Calculations on CdZn3TeSe3 (Pm) with HISS (remark: without LO-TO splitting) yield a top optical phonon of 219 cm⁻¹.
With DFT-r2SCAN, we obtain for ordered CdSe₀.₂₅Te₀.₇₅ (Cmmm) a density of states within about 0.2 eV of the Fermi level of 0.403 states/eV per atom.
With DFT (LDA), we obtain for CuO (P4₂/mmc) a density of states within about 0.2 eV of the Fermi level of 0.548 states/eV per atom and a mean Fermi velocity of 3.046 10⁵ m/s.
With PET-MAD-S 1.6 (machine-learned potential), we obtain for PbGe₉Si₂ (P3m1) an energy of formation of 0.1 eV per atom.
With DSH+SOC, we obtain for BeCdGe₂As₄ (I4̄) a calculated smallest direct gap of 1.045 eV.
With r2SCAN+rVV10, we obtain for A15-type V₃Ge (+1.2% uniaxial strain along [110]) a density of states within about 0.2 eV of the Fermi level of 1.387 states/eV per atom, an energy relative to the unstrained cell of 0.701 meV/atom and a uniaxial stress, positive in tension of 1.707 GPa.
Calculations on NbOs₃ (Pm3̄m) with N12 yield a lowest optical phonon at the zone centre (negative if imaginary) of 101.4 cm⁻¹.
Calculations on Rb₂K₃AgO₂Te (Pmm2) (+2% biaxial strain in the (100) plane) with DFT-r2SCAN yield a lowest optical phonon at the zone centre (negative if imaginary) of 49.10 cm⁻¹, a mean electronic relative permittivity of 3.193 and a long-wavelength refractive index (mean over directions) of 1.787.